DFT results

optB88-vdW run on Co3Al (space group Pm-3m) finished: calculated energy band gap = 0.00 eV
HSE06 run on AgIn2PSe2 (space group I-4m2), +1% biaxial strain in the (001) plane, other dimensions held finished: calculated energy band gap = 0.80 eV
r²SCANh run on RbOsF6 (space group R-3), on the lattice of KOsF6 finished: calculated energy band gap = 3.21 eV
HSE06 run on zinc-blende ZnSe (space group F-43m), +1.5% uniaxial strain along [110] finished: calculated energy band gap = 2.37 eV; vs lab value: unstrained ZnSe (F-43m): band gap 2.82 eV
LDA run on Cu2ZrTe3 (space group C2/m), at 4 GPa finished: calculated energy band gap = 0.00 eV
BEEF-vdW run on Ti3Sn (space group Pm-3m), +1.6% biaxial strain in the (001) plane, other dimensions held finished: calculated energy band gap = 0.00 eV
AM05 run on In4TeS3 (space group Pm) finished: calculated energy band gap = 0.46 eV
r2SCAN run on Ga2BAs3 (space group I-4m2), -1.5% biaxial strain in the (001) plane finished: calculated energy band gap = 0.89 eV
HSE06 run on Nb2O5 (space group C2/m), +3% uniaxial strain along [001] finished: calculated energy band gap = 4.04 eV; vs lab value: unstrained Nb2O5 (phase not stated): band gap 3.4 eV (approximate)
HSE06+D3(BJ) run on Bi3AlSe6 (space group R3m) finished: calculated energy band gap = 1.07 eV
HSE06 run on Fr2AgBiBr5Cl (space group I4mm) finished: calculated energy band gap = 2.28 eV
LDA run on Ba2PtSi (space group R3m) finished: calculated energy band gap = 0.00 eV
rVV10 run on Sn7GeAs8Se8 (space group P2) finished: calculated energy band gap = 0.82 eV
PBEsol run on Lu2TeH4 (space group R-3m) finished: calculated energy band gap = 0.32 eV
PBE0 run on Ta2O5 (space group Pmmn), at 20 GPa finished: calculated energy band gap = 4.51 eV; vs lab value: Ta2O5 (phase not stated): band gap 4.0 eV (n-type)
TASK run on B3AlN4 (space group Cm) finished: calculated energy band gap = 2.29 eV
PBEsol run on La2RhAuC (space group P4/mmm) finished: calculated energy band gap = 0.00 eV
HSE06 run on BaS (space group R3m) finished: calculated energy band gap = 3.21 eV; vs lab value: BaS (NaCl structure, Fm-3m): band gap 3.81 eV (2 K, indirect, X-Gamma)
HSE06+D3(BJ) run on WSTe (space group R3m), -1.5% biaxial strain in the (0001) plane finished: calculated energy band gap = 1.13 eV
HSE06 run on CsRb5Au2C8N8 (space group P1) finished: calculated energy band gap = 5.63 eV
vdW-DF2 run on RbMgH2F (space group P4/mmm) finished: calculated energy band gap = 2.90 eV
BEEF-vdW run on Cu2ZnSiO4 (space group C2/m) finished: calculated energy band gap = 1.14 eV
HSE03 run on Pb3ZnSTe2Se (space group Pm) finished: calculated energy band gap = 1.08 eV
HISS+SOC run on LaCu2InO4 (space group P-3m1) finished: calculated energy band gap = 2.48 eV
r²SCAN+D4 run on In3N2P (space group P3m1), +1% uniaxial strain along [11-20] finished: calculated energy band gap = 0.00 eV
PBEsol+SOC run on BaInSnH (space group P3m1) (remark: doubtful: the gap is so narrow that the bands may be crossed or inverted) finished: calculated energy band gap = 0.06 eV
GAM run on Ti2Au2CuZnAl2 (space group P-4m2) finished: calculated energy band gap = 0.00 eV
HSE06 run on Cu3Au-type TaIr3, at 8 GPa finished: calculated energy band gap = 0.00 eV
r²SCAN+D3(BJ) run on tellurantimony (Sb2Te3), +3.6% shear strain between [1-100] and [11-20] (remark: doubtful: the gap is so narrow that the bands may be crossed or inverted) finished: calculated energy band gap = 0.14 eV; vs lab value: unstrained Sb2Te3 (rhombohedral, R-3m): band gap 0.3 eV
HSE06 run on BeCdHgSe3 (space group Cm) finished: calculated energy band gap = 1.44 eV
DSH run on Rb4AuI2Cl (space group P2/m) finished: calculated energy band gap = 5.00 eV
PBEsol run on Ba2MgCu (space group R3m), on the lattice of Ba2MgPd finished: calculated energy band gap = 0.00 eV